First-principles data

Task: estimate the DFT-r2SCAN result for Ag diffusion via vacancies in cubic Cu [Fm-3m, no. 225] (on Cu's site, paired with a vacancy of Cu) (remark: this method missed its lab check on differences between solutes).
Answer: diffusion activation energy at the equilibrium vacancy concentration 1.80 eV and Ea for diffusion at constant cv 0.64 eV

Q: What does DFT-HSE06 give for a Cr atom occupying a Ge lattice site (Cr_Ge) in zinc-blende Ge0.5Si0.5 [F-43m, no. 216] (remark: this method missed its lab check on levels)?
A: The zero-phonon energy for hole capture at a centre of charge -1 is 0.65 eV.